First-principles data

1. GaSb, oxygen incorporated on the antimony sublattice, charge -1, O relaxed off the site: DFT-PBEsol (remark: from a small supercell, whose images affect the defect strongly; the host's gap nearly or wholly closes in this functional; sensitive to a small gap between the defect's levels) stretching force constant between O and Ga (the 2 nearest Ga among the neighbors of O and of its starting site) 5.3 eV/Å², stretching force constant between O and Ga (the 3rd nearest Ga among the neighbors of O and of its starting site) 4.7 eV/Å², stretching force constant between O and Ga (the 4th nearest Ga among the neighbors of O and of its starting site) 0.5 eV/Å²